Computed values

DD-PBE0 on HSE06 geometries predicts that substitutional Ti on the Hf site in monoclinic HfO2 (spin-1 center in the -2 charge state, symmetry close to C1) has a net spin on all the Hf atoms of 0.12 electrons, a net spin on all the O atoms of 0.28 electrons and a net spin on all the Ti atoms of 1.60 electrons.